Within r2SCAN, ordered In1.5Al0.5O3 (space group P-6m2, hexagonal) (+0.8% uniaxial strain along [11-20]) is found to have a volume of 12.3 Å³/atom.

Within WC, vanadium ruthenium arsenide (VRuAs) (space group F-43m, cubic) is found to have a volume of 15.7 Å³/atom.

Within r2SCAN, InAlPAs (space group P3m1) (-1.5% uniaxial strain along [1-100]) is found to have a volume of 24.1 Å³/atom.

Within HSE06, C1 Ca2 Fe2 Ge2 (space group C2/m, monoclinic) is found to have a formation energy of 0.06 eV/atom.

cobalt aluminum indium germanide (Co4AlIn2Ge) (space group Pmmm, orthorhombic) (+1.5% biaxial strain in the (001) plane) was studied in PBEsol, where its lowest optical phonon at the zone centre (negative if imaginary) equals 58.53 cm⁻¹.

Within HSE06, cobalt antimonide (CoSb2) (space group I4/mcm, tetragonal) is found to have a density of states within about 0.2 eV of the Fermi level of 0.678 states/eV per atom.

CuIn2AsS2 (space group I-4m2) was studied in r2SCAN, where its lowest optical phonon at the zone centre (negative if imaginary) equals 48.56 cm⁻¹ and its lattice thermal conductivity across the c axis at 300 K equals 6.727 W/(m K).

Ag1 Cu1 In2 S2 Te2 (space group C2, monoclinic) was studied in r2SCAN0, where its calculated band gap equals 1.91 eV.

the Zn-Al compound Zn3Al5 (space group R-3m, rhombohedral) was studied in PBEsol, where its lowest optical phonon at the zone centre (negative if imaginary) equals 77.51 cm⁻¹, its resistivity from phonons at 300 K (in the basal plane) equals 5.140 μΩ cm, its resistivity from phonons at 300 K (along c) equals 4.519 μΩ cm, its electron-phonon coupling constant λ equals 0.497 and its electrons' mean free path at 300 K equals 13.52 nm.

In2PAs (space group R-3m) was studied in PET-OMat-S (machine-learned potential), where its formation energy equals -0.12 eV/atom.

Cs2NaAlBr6 (space group Fm-3m) was studied in r2SCAN+D3(BJ)-ATM, where its formation energy equals -1.90 eV/atom.

Hf2GaC (space group R-3m) was studied in LDA, where its density of states within about 0.2 eV of the Fermi level equals 0.290 states/eV per atom and its mean Fermi velocity equals 6.185 10⁵ m/s.

LuAgSSe (space group R-3m) (+3% biaxial strain in the (11-20) plane) was studied in r2SCAN, where its lowest optical phonon at the zone centre (negative if imaginary) equals 37.61 cm⁻¹, its mean electronic relative permittivity equals 7.568 and its long-wavelength refractive index (mean over directions) equals 2.751.

Within r2SCAN, O2 Sb1 Sc6 Ta1 (space group Fm-3m, cubic) is found to have a volume of 17.4 Å³/atom.

Within PBEsol+SOC, Mn2FeHf3Sb6 (space group P-31m) (remark: doubtful: it includes the strain energy of another functional's geometry) is found to have an energy of mixing from MnHfSb2 and FeHfSb2 in the P-3m1 structure of 43.67 meV/atom.

Within PBEsol, S1 Se1 Sn1 Sr1 (space group Pmm2, orthorhombic) is found to have a bulk modulus of 44 GPa.

the Y-Zn-Al-Ga compound Y6Zn3AlGa2 (space group Immm, orthorhombic) (+2.4% uniaxial strain along [001]) was studied in PBEsol, where its volume equals 22.3 Å³/atom.

Within HSE06, the Zr-Ti-Ag compound ZrTiAg (space group I4mm, tetragonal) (+2% uniaxial strain along [100]) is found to have a density of states within about 0.2 eV of the Fermi level of 0.351 states/eV per atom, a mean Fermi velocity of 5.082 10⁵ m/s, an energy relative to the unstrained cell of 2.671 meV/atom and a uniaxial stress, positive in tension of 2.346 GPa.

lanthanum silver silicide (LaAgSi) (space group I4_1md, tetragonal) was studied in r2SCAN, where its formation energy equals -0.57 eV/atom.

Within HSE06, Ti3MoIr2 (space group Cmmm) is found to have a bulk modulus of 238 GPa.

Within BEEF-vdW, CsCl2 (space group C2/m) (remark: without LO-TO splitting) is found to have a highest zone-center phonon of 312 cm-1.

Au3 K1 Na2 P1 Sb1 (space group R3m, rhombohedral) was studied in PBEsol (remark: without LO-TO splitting), where its highest zone-center phonon equals 329 cm-1.

Within r2SCAN, the Co-Pt-Ni compound Co4PtNi (space group P6/mmm, hexagonal) (at 3 GPa) is found to have a magnetic moment of 1.51 μB/atom.

Rb2TeO3 (space group P321) (+1.5% biaxial strain in the (0001) plane) was studied in HISS (remark: without LO-TO splitting), where its highest zone-center phonon equals 821 cm-1.